Mo(PhMe)2 adsorbed on Mo(110) precovered with 9.1 NH per nm², slab cell with a surface area of 1.75 nm² by rev-vdW-DF2 (remark: the layer has a lower arrangement that the search missed) -> net Bader charge of the adsorbate -0.84 e, adsorption-induced work function shift Δφ 0.00 eV, highest harmonic vibrational frequency of the adsorbate 3084 1/cm
N2O adsorbed on Ru(0001) precovered with 1.3 cod per nm², 1.59 nm² cell, cod: 1,5-cyclooctadiene by rev-vdW-DF2 -> net Bader charge of the adsorbate -1.27 e, adsorption-induced work function shift Δφ 0.18 eV, highest harmonic vibrational frequency of the adsorbate 850 1/cm
NH2NH(ads) on Rh(111) at a preadsorbed hfac coverage of 1.3 nm⁻², 1.57 nm² cell, hfac: hexafluoroacetylacetonate by rev-vdW-DF2 -> net Bader charge of the adsorbate -0.05 e, adsorption-induced work function shift Δφ -0.44 eV, highest harmonic vibrational frequency of the adsorbate 3366 1/cm
atomic O adsorbed on Ir(211) precovered with 9.1 O per nm², 1.09 nm² cell by rev-vdW-DF2 (remark: the layer rearranges into a higher form than its reference, and a lower one may exist; the layer has a lower arrangement that the search missed; the search may have missed a lower arrangement of the layer) -> net Bader charge of the adsorbate -0.67 e, adsorption-induced work function shift Δφ 0.03 eV, highest harmonic vibrational frequency of the adsorbate 613 1/cm